Formula & System & Method & Remark & ¹⁷O quadrupole coupling constant (C_Q) [MHz] & EFG asymmetry parameter η \\
\hline
a-InGaZnO4 at a low density of 5.53 g/cm³ & O atom (bonded to 1 In and 2 Ga at 1.83 to 2.22 Å), quenched sample no. 3, free of defects & r2SCAN & such values missed their lab check; a learned potential made the glass & 4.62 & 0.36 \\